We ran r2SCAN meta-GGA on a suspended (001)-oriented film, 1.83 nm in thickness, of orthorhombic ZrSi₂ [Cmcm] (number of atomic layers N = 10) and found that its optimized spacing between layers 1 and 2, counted from the top surface is 1.766 Å, its optimized spacing between layers 2 and 3, counted from the top surface is 1.873 Å and its optimized spacing between layers 3 and 4, counted from the top surface is 1.830 Å.

We ran r2SCAN meta-GGA on a suspended (111)-oriented film, 3.07 nm in thickness, of cubic ScAl₃ [Pm3̄m] (13-atomic-layer slab, ordered F adsorption on the top side at a coverage of 3.5 × 10¹⁴ atoms/cm²) and found that its optimized spacing between layers 1 and 2, counted from the top surface is 2.388 Å, its optimized spacing between layers 2 and 3, counted from the top surface is 2.378 Å and its optimized spacing between layers 3 and 4, counted from the top surface is 2.363 Å.

We ran r2SCAN meta-GGA on a suspended (010)-oriented film, 4.96 nm in thickness, of orthorhombic TiSi₂ [Cmcm] (atomic layers: 36, termination: Si on Ti (both surfaces), as-cut outer layer spacing: 1.99 Å) and found that its optimized spacing between layers 1 and 2, counted from the top surface is 2.103 Å, its optimized spacing between layers 2 and 3, counted from the top surface is 0.449 Å and its optimized spacing between layers 3 and 4, counted from the top surface is 1.637 Å.

When a suspended (101)-oriented film, 0.81 nm in thickness, of tetragonal HfAl₃ [I4/mmm] (D0₂₂ phase, N = 9 layers, Al-terminated both sides, cut at 0.90 Å above the next Al layer) is calculated with r2SCAN meta-GGA (remark: partly reconstructed from the ideal cut), the optimized spacing between layers 1 and 2, counted from the top surface is 0.789 Å, the optimized spacing between layers 2 and 3, counted from the top surface is 0.759 Å and the optimized spacing between layers 3 and 4, counted from the top surface is 1.043 Å.

We ran r2SCAN meta-GGA on a suspended (0001)-oriented film, 2.99 nm in thickness, of hexagonal Ru [P6₃/mmc] (14-atomic-layer slab, ordered H adsorption on the top side at a coverage of 7.9 × 10¹⁴ atoms/cm²) and found that its optimized spacing between layers 1 and 2, counted from the top surface is 2.077 Å, its optimized spacing between layers 2 and 3, counted from the top surface is 2.130 Å and its optimized spacing between layers 3 and 4, counted from the top surface is 2.151 Å.

When a free-standing 0.84 nm thick (001) film of NiSi [Pnma] (12 atomic layers, both faces Si-terminated and cut 0.59 Å above the next Ni layer) is calculated with r2SCAN meta-GGA (remark: magnetic here, unlike the bulk, perhaps spuriously), the optimized spacing between layers 1 and 2, counted from the top surface is 0.473 Å.

When a suspended (010)-oriented film, 1.7 nm in thickness, of orthorhombic HfSi₂ [Cmcm] (atomic layers: 11, termination: Si on Hf (both surfaces), as-cut outer layer spacing: 2.10 Å) is calculated with r2SCAN meta-GGA, the optimized spacing between layers 1 and 2, counted from the top surface is 2.207 Å, the optimized spacing between layers 2 and 3, counted from the top surface is 0.626 Å and the optimized spacing between layers 3 and 4, counted from the top surface is 1.598 Å.

When a suspended (100)-oriented film, 3.06 nm in thickness, of cubic RuSi [Pm3̄m] (21 atomic planes thick, silicon outermost on each side) is calculated with r2SCAN meta-GGA, the optimized spacing between layers 1 and 2, counted from the top surface is 1.565 Å, the optimized spacing between layers 2 and 3, counted from the top surface is 1.381 Å and the optimized spacing between layers 3 and 4, counted from the top surface is 1.523 Å.